Calculated properties

compound  symmetry  system  functional  remark  result
amorphous InGaZnO₄ quenched at 3 K/ps  -  O atom (neighbours Ga at 1.95 Å (which has 4 O), Ga at 2.00 Å (4 O), In at 2.07 Å (4 O), Zn at 2.11 Å (5 O); 2.44 Å from the defect) at an O vacancy (charge +2; the missing O was bonded to 2 In, 1 Ga and 1 Zn; nearest metals Zn at 2.0 Å, In at 2.4 Å, Ga at 2.6 Å, In at 2.8 Å and Zn at 3.2 Å), 1 eV smearing, energy calibration from the experimental ZnO peak position  r2SCAN with a full core hole  such values missed their lab check; a learned potential made the glass  X-ray absorption onset E_onset at the O K edge (0.25 Mb criterion) 531.98 eV; O K-edge XAS centroid (528–548 eV) 538.66 eV; energy position of peak 1 of 2 in the O K-edge X-ray absorption near-edge structure 535.3 eV; O K-edge absorption peak energy (2nd of 2 peaks) 543.6 eV
monoclinic HfO₂  P2₁/c  nearest-neighbor Sn_{Hf}–Mg_{Hf} pair, ground-state configuration in each charge state  DFT-r2SCAN  not checked against measurements  defect relaxation volume in charge state -2 at EF = E_VBM 3.4 Å3; defect relaxation volume in charge state -2 at EF = E_CBM 1.7 Å3; gradient of formation energy against tensile biaxial strain, (001) plane, charge -2, p-type limit (EF at VBM) -18 meV/%; linear coefficient of E_f(ε) for uniaxial stress in the [100] direction, ε > 0 in tension, charge state -2, εF at the VBM -92 meV/%
(101̄0) surface of GaN, capped with one NH₂ per top-layer Ga and one H per top-layer N, in which 4.1 NH₂ per nm² have been replaced by Br  -  0.99 nm² slab cell  r2SCAN+rVV10  from a provisional projection  mean ICOHP of the intact Ga–N back bonds before modification, for surface Ga bonded to 1 Br of the added atoms -5.46 eV; final-state average ICOHP of the unbroken back bonds to N of surface Ga atoms having 1 added Br neighbors -5.69 eV
Ge,Sn-codoped polar orthorhombic ZrO₂ (Pca2₁) with 3.12% Ge and 3.12% Sn on the cation sites  -  fully relaxed, one Zr₃₀GeSnO₆₄ SQS, uniform shift-across (SA) switching path through Pbcm, O passing through the cation planes  DFT (LDA)  the same calculation in r2SCAN+rVV10 missed its lab check; real films switch at far lower fields  ideal coercive field from the steepest point of the switching energy profile, forward 14.7 MV/cm; intrinsic coercive field for backward switching, from the steepest slope of the energy path 14.8 MV/cm
one H2S molecule on free-standing monolayer h-BN with a ten-atom hole (two fused rings) whose 8 rim atoms each carry one H  -  the relaxed defect's two sides differ, and one is called the upper, at the transition state for passing through  r2SCAN+rVV10  -  7th largest harmonic eigenfrequency of the guest with the host lattice fixed 119 cm^-1
elementary step CH₃CNCH(CH₂)CH₂* + * → CH₂CH(CH₂)N* + CH₃C* on Al-terminated NiAl(100)  -  -  optB88-vdW//rev-vdW-DF2  not checked against measurements  ΔE_rxn (species adsorbed separately) -0.80 eV
baddeleyite (ZrO₂)  -  nearest-neighbor Mg_{Zr}–C_{O} pair, charge +1, spin 1/2, on the O site with 3 Zr at a mean 2.09 Å, about C1 symmetry, nucleus: Zr with 7 O at 2.05 to 2.30 Å, 3.0 Å from the atom with the most spin  r2SCAN on HSE06 geometries  this charge is never the stable one; the isotropic part is numerically unsure by about 3 MHz; the isotropic part lacks core polarization; in a test radical the isotropic part was over 25% off the all-electron value  ⁹¹Zr isotropic hyperfine coupling constant -23.2 MHz
the reaction Rh(EtCp)(cod)* → Rh(EtCp)* + cod* on Rh(111) precovered with 5.7 CO per nm²  -  1.57 nm² cell, cod: 1,5-cyclooctadiene  harmonic transition-state theory on r2SCAN+rVV10//rev-vdW-DF2  the same calculation in rev-vdW-DF2 missed its lab check on clean surfaces' barriers; the barrier may be too high, as the path starts above the reactants' lowest state; any barrier to entering the layer is left out; DFT didn't follow the whole path; the slab's lower magnetic state isn't used; may be too fast, as any rise to the separated fragments isn't counted  log10 γ (reaction probability per gas-phase collision with the surface, no blocking by the layer, 300 °C) 0.0
clean Co(0001)  -  C atom (in C5MoO5; bonded to O and Mo, and to 3 Co of the surface) of the adsorbed product of the step Mo(CO)6 → Mo(CO)5* + CO*, adsorbed at a surface density of 1.19 × 10¹⁴ per cm²  r2SCAN ΔSCF on r2SCAN+rVV10 geometries  not checked against measurements; the product may have lower forms  C 1s core-level shift (work function of the adsorbate-free surface added) with respect to C bound to O and Mo in gaseous molybdenum hexacarbonyl -3.18 eV; initial-state part of the C 1s shift (relative to C bonded to O and Mo in gaseous hexacarbonylmolybdenum, after adding the adsorbate-free surface's work function) 0.04 eV; final-state (screening) part of the C 1s shift (relative to C bonded to O and Mo in gaseous hexacarbonylmolybdenum, after adding the adsorbate-free surface's work function) -3.22 eV
bare (0001) surface of β-Si₃N₄ in a reconstructed form  -  one impact of a neutral 5 eV H atom, incident along the normal, aimed at a point 0.1 Å from the highest Si atom, on a line that passes 0.10 Å from Si 0.6 Å below the top and 1.66 Å from N at the top, slab at 0 K, at the moment of the greatest force on the projectile  r2SCAN molecular dynamics  one trajectory, not a mean  force acting on the projectile 25.5 eV/Å; separation between the projectile and its nearest Si neighbour 1.02 Å; projectile depth coordinate measured from the host's highest atom (positive into the solid) -0.40 Å; projectile kinetic energy 0.08 eV
beta-Ga₂O₃  C2/m  nearest-neighbor Fe_{Ga}–Cl_{O} pair, charge +1, spin 5/2, on the O site with 3 Ga at a mean 1.91 Å and the Ga site with 6 O at a mean 2.00 Å, about C1 symmetry, nucleus: O with 3 Ga at 1.87 to 2.13 Å and 1 Fe at 1.94 Å, 1.94 Å from the atom with the most spin  DFT-HSE06  -  principal component of A(¹⁷O) with the smallest absolute value -7.89 MHz; ¹⁷O A-tensor eigenvalue of intermediate magnitude -8.64 MHz; oxygen-17 hyperfine interaction tensor eigenvalue farthest from zero -17.9 MHz; core-polarization contribution to the ¹⁷O isotropic hyperfine coupling constant 3.62 MHz
initial transition state for cleaving the Si-Si bond of SiF₃-SiH₂OH (cluster model of Si) with aqueous F⁻  -  3 further explicit waters, etchant at 1 mol/L, associative path; at this point: Si-F forms  ωB97M-V/SMD//B3LYP-D4  -  Si-Si WBO (bond to leaving group) 0.89; IAO net charge q(Si) of the central atom 1.62 e; leaving Si atom charge (IAO) 0.83 e; Wiberg bond order of the Si–F bond being formed 0.07
product-side complex in the gas-phase protolytic ligand exchange RuH(O)F₃ + H₂ → RuH₂(O)F₂ + HF  -  multiplicity = 1  r2SCAN-D4//ωB97X-D3(BJ)  not checked against measurements; a species has a lower, rearranged form  enthalpy at 298 K with respect to the infinitely separated reactants -45.7 kJ/mol
bare (100) face of MgO  -  surface Mg atom (bonded to 5 O; 2.2 Å below the adsorbate-free surface's top heavy atom) beside the adsorbed product of the step Si2Cl6 → SiCl3* + SiCl3* (SiCl3 = trichlorosilyl), adsorbed at a surface density of 0.71 × 10¹⁴ per cm²  r2SCAN ΔSCF on r2SCAN+rVV10 geometries  its lab check passed, but had no case like this; the product may have lower forms  ΔBE(Mg 2p3/2) vs. the substrate peak 0.50 eV; Mg 2p3/2 BE shift from the substrate line (initial-state part only) 0.53 eV; final-state (screening) contribution to the Mg 2p3/2 binding energy shift from the substrate line -0.03 eV
LiF(100)  -  ligand transfer F* + SiCl3(CH3) → Cl* + SiFCl2(CH3), which hands Cl to a top Li atom (originally bonded to 5 F), 1.18 nm² cell  r2SCAN+rVV10  not checked against measurements; the product has a lower form  reaction energy from the separated reactants to the separated products 1.46 eV; reaction energy of the product desorption step 0.94 eV
Cl at the Cu(111)/Mo(110) coincidence interface  -  energetically preferred site, coverage of one solute per 1.11 nm², surface cells matched 10:8, misorientation 5.3°, Mo in-plane strains 0.3% and -1.7%  DFT-r2SCAN  an idealized interface, with no sites tried inside the Mo  shortest Cl-Cu distance from the solute 2.44 Å; shortest Cl-Mo distance from the solute 2.45 Å; Bader charge of solute Cl -0.68 e; Voronoi cell volume of the Cl solute 13.4 Å3
MoP  P-6m2  dissolved Cd, rich limits set by the pure elements or spontaneous vacancies, ignoring other compounds  PBEsol on r2SCAN geometries  not checked against measurements  equilibrium interstitial diffusion activation energy Q in the Mo-rich limit, measured from its lowest-energy site 6.63 eV; equilibrium interstitial diffusion activation energy Q in the P-rich limit, measured from its lowest-energy site 6.78 eV
gaseous Ir(iPr-amd)  -  name: (N,N'-diisopropylacetamidinato)iridium  binary-encounter-Bethe (BEB) theory on G0W0 levels//ωB97X-D3(BJ)  not checked against measurements  total electron-impact ionization cross section Q_ion(8 eV) 1.81 Å²; total electron-impact ionization cross section Q_ion(10 eV) 4.05 Å²; total electron-impact ionization cross section Q_ion(12 eV) 6.19 Å²; total electron-impact ionization cross section Q_ion(15 eV) 10.5 Å²; total electron-impact ionization cross section Q_ion(20 eV) 18.6 Å²; total electron-impact ionization cross section Q_ion(30 eV) 29.5 Å²
a 5-atom W cluster on α-cristobalite SiO2(101) with 2.4 OSiMe3 and 2.4 OH per nm²  -  -  r2SCAN+rVV10  a lower structure may have been missed; this method missed its lab check; reactions weren't searched for, so a lower one may exist  energy of the surface-bond-breaking configuration relative to the lowest-energy intact configuration -4.25 eV
interstitial H in amorphous Ga-Zn oxide (Ga:Zn = 5:1)  -  174-atom sample no. 2  HSE06 (relaxed in HSE06) + transition-state theory with r2SCAN prefactors  a learned potential made the glass; the activation energy is too high, to judge by measurements  diffusion activation energy of the defect (charge state +1, 100–400 °C) 0.73 eV
amorphous In-Ga oxide (In:Ga = 2:1)  -  metal with a share of the trapped electrons at an O vacancy holding one H (charge -1; with two electrons trapped on metals)  r2SCAN ΔSCF  not checked against measurements; a learned potential made the glass; without the cell's charged background, about 0.2 eV higher per unit of positive charge; most sites may ionize in a larger cell; some sites aren't minima in HSE06; some sites include a lasting rearrangement of the glass; most sites are probably less stable than at charge +1  In 3d binding energy minus its mean value in the defect-free film (minimum over 26 In sites) -0.74 eV; In 3d BE shift vs. the defect-free film's In mean (highest of 26 sites occupied by In) -0.12 eV; In 3d BE shift vs. the defect-free film's In mean (average of the 3 sites with 3 O as bonded neighbors) -0.54 eV; chemical shift of the In 3d binding energy with respect to its average in the defect-free film, averaged over the 3 In atoms bound to 3 O and 1 H -0.18 eV; In 3d BE shift vs. the defect-free film's In mean (average of the 13 sites with 4 O as bonded neighbors) -0.44 eV; In 3d BE shift vs. the defect-free film's In mean (average of the 4 sites with 5 O as bonded neighbors) -0.45 eV
borosilicate glass with four B to 15 Si (modelled as Si30B8O72)  -  reaction Si-O + NH3 → Si-NH2 + H-O of one molecule with one Si-O bond, mean over 3 typical bonds  PBE0-D3(BJ) on r2SCAN+rVV10 geometries  the same calculation in r2SCAN+rVV10 missed its lab check on reaction energies; the glass is a bond-switching model  energy of the product minus that of the free molecule plus the empty glass 0.95 eV
α-Al₂O₃  -  nearest-neighbor Ca_{Al}–C_{O} pair, charge 0, spin 1/2, about C1 symmetry, nucleus: C with 1 O at 1.51 Å, 3 Al at 1.91 to 2.14 Å and 1 Ca at 2.31 Å, part of the defect and with the most spin  r2SCAN on HSE06 geometries  this charge is never the stable one  Voronoi spin population of the atom 0.631 electrons
ZrSi2  Cmcm  Cr migration by the vacancy mechanism, on Zr's site, paired with a vacancy of Zr, axes c < a < b  DFT-r2SCAN  -  Q_Bader(Cr), lowest-energy state 0.73 e; local magnetic moment on Cr in the most stable configuration 2.55 μB; relaxation volume Ω_rel of the lowest-energy state -17.1 Å3; closest Cr-Si contact in the lowest-energy structure 2.55 Å
clean (101) facet of anatase-phase TiO₂  -  ordered monolayer of the carboxylic acid C12H24O3 (R-COOH → RCOO* + H*, R = 11-hydroxyundecyl, H* on a surface anion)  optB88-vdW on rev-vdW-DF2 geometries  this kind of calculation missed its lab check  packing density with the lowest energy per molecule among 2.58, 3.45 and 5.17 5.17 molecules/nm²
(2×1)-reconstructed Si(001) slab with the remaining surface sites capped by H atoms  -  reaction GeCl3* + H* → GeCl2* + HCl(g) (elimination from an adsorbed fragment; the group's Cl leaves with the other site's H) at the two atoms of one dimer (Si-GeCl3 and Si-H), A_cell = 2.36 nm²  r2SCAN+rVV10  the saddle may be that of another motion  saddle-point distance R(Cl···H) of the bond formed in the reaction 1.35 Å; saddle-point distance R(Ge···Cl) of the bond broken in the reaction 5.49 Å; saddle-point distance R(Si···H) of the bond broken in the reaction 2.19 Å
Pd_Si in NbSi₂(101̄2) (Si-terminated, top-plane site)  -  -  BEEF-vdW on rescaled rev-vdW-DF2 geometries  the same calculation in rev-vdW-DF2 missed its lab check on pure metals; metastable, as the impurity lies lower away from the site  substitution energy of Pd for Si relative to bulk Pd and bulk Si 0.80 eV; energy of the impurity at this site relative to the same kind of site 4.1 Å deep (negative means more stable here) -0.74 eV
neutral complex [Ni(HO₂)(H₂O₂)(O₂)(H₂O)₃] in water  -  octahedral, quartet, ligand bound by 2 O and 1 OH, protonated at O ×2 and coordinated O; ligand, in any protonation state: peroxide  B3LYP-D4/C-PCM with 12 explicit outer waters  a ligand is largely a radical, so the oxidation state is only formal  avg. d(Ni–O_ligand) 2.037 Å; mean bond length from Ni to the ligand's OH 2.194 Å; average Ni–OH₂ bond length 2.108 Å; number of H-bonds donated by the solute to the outer waters 7; hydrogen-bond number NHB (donor: outer waters, acceptor: solute) 5
H atom in an interstitial position near the boundary between orthorhombic Hf₀.₅Zr₀.₅O₂(100) and amorphous Al₂O₃  -  2.1 Å into the amorphous Al2O3 from interface 2, bonded to 1 O at charge +1, bonded to 1 Al at charge -1, Fermi level at the VBM of orthorhombic Hf0.5Zr0.5O2, against H2 molecules  HISS  one site in one model; not checked against measurements  formation energy, charge state +1 -3.91 eV; formation energy, charge state 0 2.49 eV; formation energy, charge state -1 5.28 eV
splitting of surface-bound SiH₃N(CH₃)₂ into surface-bound SiH₂N(CH₃)₂ and H on the Co/Si-terminated (100) face of CoSi already carrying 3.4 CH₂CHCH₂ adsorbates per square nanometer  -  slab cell with a surface area of 1.17 nm²  harmonic transition-state theory on r2SCAN+rVV10//rev-vdW-DF2  the same calculation in rev-vdW-DF2 missed its lab check on clean surfaces' barriers; an adsorbed state may be short-lived; it may split as it lands; the barrier may be too high, as the path starts above the reactants' lowest state; the layer rearranges into a higher form than its reference, and a lower one may exist; the slab's lower magnetic state isn't used; may be too fast, as any rise to the separated fragments isn't counted  decadic logarithm of the forward rate coefficient in s⁻¹ at 200 °C 8.6; decadic logarithm of the forward rate coefficient in s⁻¹ at 300 °C 9.3; decadic logarithm of the forward rate coefficient in s⁻¹ at 400 °C 9.8
fluorinated bixbyite Y₂O₃(111) at a bridging F coverage of 3.1 nm⁻²  -  O atom (in CHO2; bonded to C, and to Y of the surface) of reacted HCOOH (split into CHO2 (on Y) and H (on O)), adsorbed at a surface density of 0.52 × 10¹⁴ per cm²  r2SCAN on r2SCAN+rVV10 geometries  other products may be lower  ground-state partial charge on O from Bader analysis -1.26 e; O Bader charge (core-hole state, incl. hole charge) -0.71 e; increase in the adsorbate's Bader electron population with the core hole (an overestimate of the charge transfer) 0.15
bilayer of ZrSSe (S-Zr-Se from the bottom) on ZrSSe (Se-Zr-S from the bottom) in AcB BaC stacking  -  stacking listed bottom to top, anions in uppercase  HSE06-D3(BJ) on r2SCAN+rVV10 geometries  not checked against measurements; sensitive to the layer spacing, which this method didn't relax  energy above the AcB CbA stacking 86.98 meV per unit cell